Calculated properties

* gas-phase reaction GaH2I⁻ → GaH2⁻ + I: ωB97M-V//ωB97X-D3(BJ) (remark: not checked against measurements) dissociation energy at 0 K 2.96 eV
* the gas-phase dissociation SiCl3I⁺ → SiCl2I + Cl⁺: ωB97M-V//ωB97X-D3(BJ) (remark: not checked against measurements) dissociation energy at 0 K 7.88 eV
* gas-phase elimination of an atomic bromine anion from SnFBr2⁻ to leave SnFBr: ωB97M-V//ωB97X-D3(BJ) (remark: not checked against measurements) dissociation energy at 0 K 2.03 eV
* gas-phase dissociation HfEtCl3⁺ → HfCl3 + C2H5⁺: ωB97M-V//ωB97X-D3(BJ) (remark: not checked against measurements) dissociation energy at 0 K 2.10 eV
* gas-phase dissociation TiF3(NMe2)⁺ → TiF3 + NMe2⁺: ωB97M-V//ωB97X-D3(BJ) (remark: not checked against measurements; a ground state's spin is unsure; the ion is taken intact, though it has a lower isomer) dissociation energy at 0 K 3.05 eV
* the gas-phase dissociation WO2(OH)(OtBu)⁻ → WO(OH)(OtBu)⁻ + O: ωB97M-V//ωB97X-D3(BJ) (remark: not checked against measurements) dissociation energy at 0 K 7.22 eV
* gas-phase dissociation FeCpMe(CO)⁺ → FeCpMe + CO⁺: ωB97M-V//ωB97X-D3(BJ) (remark: not checked against measurements; a ground state's spin is unsure; a structure keeps a stray imaginary mode) dissociation energy at 0 K 7.59 eV
* gas-phase reaction RuO4⁻ → RuO3⁻ + O: ωB97M-V//ωB97X-D3(BJ) (remark: not checked against measurements; unsure, as CCSD(T) disagrees) dissociation energy at 0 K 3.43 eV
* the gas-phase dissociation Ru(allyl)Br(CO)2⁺ → Ru(allyl)(CO)2⁺ + Br: ωB97M-V//ωB97X-D3(BJ) (remark: not checked against measurements) dissociation energy at 0 K 1.68 eV
* gas-phase dissociation ZnMe(dmp)⁺ → ZnMe + dmp⁺ (rearranged), dmp: 3-dimethylaminopropyl: ωB97M-V//ωB97X-D3(BJ) (remark: not checked against measurements) dissociation energy at 0 K 1.05 eV
* gas-phase fragmentation of the WOF4(AsH3)⁻ anion to WOF4⁻ and neutral AsH3: ωB97M-V//ωB97X-D3(BJ) (remark: not checked against measurements) dissociation energy at 0 K 0.11 eV
* gas-phase dissociation AlMe2(CF3)⁻ → AlMe(CF3)⁻ + CH3: ωB97M-V//ωB97X-D3(BJ) (remark: not checked against measurements) dissociation energy at 0 K 2.41 eV